[r2SCAN+U+rVV10] TlCoBr4 [P-1, triclinic]: minimum cobalt–bromine bond distance d_min = 2.40 Å, minimum thallium–bromine bond distance d_min = 2.83 Å
[r2SCAN+rVV10] K2NaInCl6 [P21/c, monoclinic]: minimum indium–chlorine bond distance d_min = 2.52 Å, minimum sodium–chlorine bond distance d_min = 2.72 Å, minimum potassium–chlorine bond distance d_min = 3.11 Å
[r2SCAN+rVV10] KTl2TcI8 [P2/m, monoclinic]: minimum technetium–iodine bond distance d_min = 2.72 Å, minimum thallium–iodine bond distance d_min = 3.20 Å, minimum potassium–iodine bond distance d_min = 3.50 Å
[r2SCAN] Pt8InAl2 [C2/m]: minimum platinum–aluminum bond distance d_min = 2.56 Å, minimum platinum–indium bond distance d_min = 2.67 Å
[r2SCAN+rVV10] Na3LiBr4 [Cmmm]: minimum lithium–bromine bond distance d_min = 2.82 Å, minimum sodium–bromine bond distance d_min = 2.90 Å
[r2SCAN+rVV10] CaOsBr6 [C2/m, monoclinic]: minimum osmium–bromine bond distance d_min = 2.49 Å, minimum calcium–bromine bond distance d_min = 2.87 Å
[r2SCAN] HfZrNiP [P21/m]: minimum nickel–phosphorus bond distance d_min = 2.29 Å, minimum hafnium–nickel bond distance d_min = 2.68 Å, minimum zirconium–nickel bond distance d_min = 2.68 Å
[r2SCAN] Sc4Zr5 [I4/mmm, tetragonal]: minimum scandium–zirconium bond distance d_min = 3.16 Å, dNN(Zr–Zr) = 3.18 Å
[r2SCAN+rVV10] Y8PtP3Te4 [R-3m]: minimum yttrium–phosphorus bond distance d_min = 2.82 Å, minimum yttrium–platinum bond distance d_min = 2.82 Å, minimum yttrium–tellurium bond distance d_min = 3.12 Å
[r2SCAN] Pd6Cu2Si [P42/mnm, tetragonal]: minimum palladium–silicon bond distance d_min = 2.47 Å, minimum palladium–copper bond distance d_min = 2.55 Å
[r2SCAN] Y2Rh4AlGe3 [P-4m2, tetragonal]: minimum rhodium–germanium bond distance d_min = 2.41 Å, minimum rhodium–aluminum bond distance d_min = 2.48 Å, minimum yttrium–rhodium bond distance d_min = 3.15 Å
[r2SCAN] Sc2Au2SnSi [Pm, monoclinic]: minimum gold–silicon bond distance d_min = 2.63 Å, minimum scandium–gold bond distance d_min = 2.63 Å, minimum gold–tin bond distance d_min = 2.75 Å
[r2SCAN+rVV10] Cs3NaMo2S8 [P-3m1, trigonal]: minimum molybdenum–sulfur bond distance d_min = 2.16 Å, minimum sodium–sulfur bond distance d_min = 2.82 Å, minimum cesium–sulfur bond distance d_min = 3.48 Å
[r2SCAN] CsTlBe2F8 [C2/m]: minimum beryllium–fluorine bond distance d_min = 1.48 Å, minimum thallium–fluorine bond distance d_min = 2.16 Å, minimum cesium–fluorine bond distance d_min = 3.08 Å
[r2SCAN+rVV10] CsMnInTe3 [C2/c]: minimum manganese–tellurium bond distance d_min = 2.71 Å, minimum indium–tellurium bond distance d_min = 2.79 Å, minimum cesium–tellurium bond distance d_min = 3.83 Å
[r2SCAN] LiTa2H6 [C2/m, monoclinic]: minimum tantalum–hydrogen bond distance d_min = 1.83 Å, minimum lithium–hydrogen bond distance d_min = 1.99 Å
[r2SCAN] Lu2Zr2O7 [C2/m, monoclinic]: minimum zirconium–oxygen bond distance d_min = 1.94 Å, minimum lutetium–oxygen bond distance d_min = 2.16 Å
[r2SCAN] palladium tetrafluoride [Fdd2, orthorhombic]: minimum palladium–fluorine bond distance d_min = 1.84 Å
[r2SCAN] CaZn2Ga6 [P4/mmm]: dNN(Zn–Zn) = 2.44 Å, minimum zinc–gallium bond distance d_min = 2.59 Å, dNN(Ga–Ga) = 2.92 Å, minimum calcium–zinc bond distance d_min = 3.16 Å
[r2SCAN] CaZn6 [Pnma, orthorhombic]: dNN(Zn–Zn) = 2.48 Å, minimum calcium–zinc bond distance d_min = 3.00 Å
[r2SCAN] SrLa2Sn2 [P4/mbm, tetragonal]: minimum lanthanum–tin bond distance d_min = 3.32 Å, minimum strontium–tin bond distance d_min = 3.38 Å
[r2SCAN] Ca3Zn2Al9 [Immm]: minimum zinc–aluminum bond distance d_min = 2.60 Å, dNN(Al–Al) = 2.65 Å, minimum calcium–zinc bond distance d_min = 3.14 Å, minimum calcium–aluminum bond distance d_min = 3.18 Å
[r2SCAN+rVV10] BSeF [P21/m, monoclinic]: minimum boron–fluorine bond distance d_min = 1.34 Å, minimum boron–selenium bond distance d_min = 2.10 Å
[r2SCAN] ZnGe2As3 [Cc]: minimum germanium–arsenic bond distance d_min = 2.45 Å, minimum zinc–arsenic bond distance d_min = 2.46 Å
[r2SCAN] Rh2CrSn [I4/mmm, tetragonal]: minimum rhodium–chromium bond distance d_min = 2.73 Å, minimum rhodium–tin bond distance d_min = 2.73 Å
[r2SCAN] RbK2CdF5 [Immm]: minimum cadmium–fluorine bond distance d_min = 2.16 Å, minimum potassium–fluorine bond distance d_min = 2.56 Å, minimum rubidium–fluorine bond distance d_min = 3.13 Å
[r2SCAN] Ti4NiAu [P4/mmm]: minimum titanium–nickel bond distance d_min = 2.61 Å, dNN(Ti–Ti) = 2.80 Å, minimum titanium–gold bond distance d_min = 2.85 Å
[r2SCAN] MgNi2In [P63/mmc, hexagonal]: dNN(Ni–Ni) = 2.39 Å, minimum magnesium–nickel bond distance d_min = 2.57 Å, minimum nickel–indium bond distance d_min = 2.59 Å
[r2SCAN] Hf2TaAu [P4/mmm]: minimum hafnium–tantalum bond distance d_min = 2.94 Å, minimum hafnium–gold bond distance d_min = 2.96 Å
[r2SCAN] YCo4Al [F-43m, cubic]: dNN(Co–Co) = 2.45 Å, minimum cobalt–aluminum bond distance d_min = 2.88 Å, minimum yttrium–cobalt bond distance d_min = 2.88 Å
[r2SCAN] AcP3N6 [Ibam, orthorhombic]: minimum phosphorus–nitrogen bond distance d_min = 1.52 Å, minimum actinium–nitrogen bond distance d_min = 2.71 Å
[r2SCAN+rVV10] ordered ZnI0.5Br1.5 [Pmm2, orthorhombic]: minimum zinc–bromine bond distance d_min = 2.42 Å, minimum zinc–iodine bond distance d_min = 2.59 Å